Calculated properties

## monoclinic tin sesquioxide (space group P21/c), (001) plane strained biaxially by -1.5%
PET-OMAD-S (machine-learned potential) results
energy relative to the unstrained structure: 3.657 meV/atom
average in-plane stress (tensile positive): -2.873 GPa

## cubic YGa3 (space group Pm-3m)
GGA-PBEsol results
bulk modulus B0: 76 GPa